Computed values

Compound; System; Theory; Remark; Result
amorphous SiCN:H dielectric whose H atomic fraction is 21% (represented by Si46N32C26H28); reaction Si-C + H2 → Si-H + H-C of one molecule with one Si-C bond, transition structure for one typical scissile bond (originally 1.91 Å), attack at Si bearing 2 N and 2 C, leaving-group C attached to 1 H and 3 Si at 97°, 112° and 127° to the intact bond; r²SCAN+rVV10; "the glass is a bond-switching model; other bonds change too"; "Bader atomic charge Q of the attacked silicon centre 2.90 e; Bader charge of the leaving carbon -1.82 e; QTAIM charge of the molecule's attacking H atom -0.57 e; q_Bader(transferred H) 0.14 e"
a-HfSiO4; reaction Si-O + HBr → Si-Br + H-O of one molecule with one Si-O bond, at one 1.6 Å bond picked for a low transition state and for a low product, with the attacked Si bonded to 4 O, and the leaving O to 2 Si at an angle of 130° to the bond, at the transition state; r²SCAN+rVV10; "a learned potential made the glass; other bonds change too; the highest of 2 saddles; the attacked bond doesn't fully break; a higher saddle may lie on the way"; "Bader atomic charge Q of the attacked silicon centre 3.24 e; Bader charge of the leaving oxygen -1.60 e; QTAIM charge of the molecule's Br atom -0.29 e; q_Bader(transferred H) 0.30 e"
hydrogenated amorphous silicon carbide (SiC:H) with 42% H (modelled as Si40C44H60); reaction Si-H + CH3OH → Si-OCH3 + H2 of one molecule with one Si-H bond, at one 1.48 Å bond picked as typical, with the attacked Si bonded to 1 H and 3 C, and the leaving H to 1 Si, at the transition state; r²SCAN+rVV10; the glass is a bond-switching model; "Bader atomic charge Q of the attacked silicon centre 2.76 e; Bader charge of the leaving hydrogen -0.46 e; QTAIM charge of the molecule's O atom -1.30 e; q_Bader(transferred H) 0.38 e"
a-Zn2SiO4; reaction Si-O + H2 → Si-H + H-O of one molecule with one Si-O bond, at one 1.6 Å bond picked for a low transition state, with the attacked Si bonded to 4 O, and the leaving O to 1 Si and 1 Zn at an angle of 109° to the bond, before the molecule comes; r²SCAN+rVV10; a learned potential made the glass; "Bader atomic charge Q of the attacked silicon centre 3.22 e; Bader charge of the leaving oxygen -1.50 e"
a-Si:H with C_H = 10 at.% (simulation cell: H12Si108); reaction Si-H + HCl → Si-Cl + H2 of one molecule with one Si-H bond, at one 1.49 Å bond picked for a low transition state, with the attacked Si bonded to H at 1.49, Si at 2.34, Si at 2.36 and Si at 2.37 Å, and the leaving H to 1 Si, at the transition state; r²SCAN+rVV10; "a learned potential made the glass; other bonds change too; the highest of 3 saddles; a higher saddle may lie on the way"; "Bader atomic charge Q of the attacked silicon centre -0.11 e; Bader charge of the leaving hydrogen -0.02 e; QTAIM charge of the molecule's Cl atom -0.76 e; q_Bader(transferred H) -0.05 e"